DFT results

Task: estimate the rev-vdW-DF2//r²SCAN+rVV10 result for the reaction C2H5* → C2H5(g) (desorption of a radical) at a surface Ga atom on otherwise clean GaP(110) (a neighbouring P bears nothing, 1.25 nm² cell) (remark: not checked against measurements).
Answer: desorption energy 1.16 eV